At the r2SCAN meta-GGA level, CuRh3Zr8 (space group P4/mmm) shows an ε2 at 3 eV excluding the intraband (Drude) term of 15 and an ε2 at 5 eV excluding the intraband (Drude) term of 11.
At the HSE06 hybrid DFT level, Mn3LaRa4O12 (space group R-3m) shows a largest absolute integrated magnetization in any Mn atomic sphere of 2.55 μ_B and a largest absolute integrated magnetization in any O atomic sphere of 0.14 μ_B.
According to r²SCAN+U, CoCeF6 (space group R-3m) has a maximum local spin magnetic moment μ_spin within a sphere of 2.64 μ_B.
According to r2SCAN meta-GGA, SnGaNb6 (space group Amm2) has an optical absorption per unit volume of a small spherical particle in water between 400 and 700 nm of 11 μm²/μm³ and an optical absorption per unit volume of a small spherical particle in water between 700 and 1350 nm of 3.6 μm²/μm³.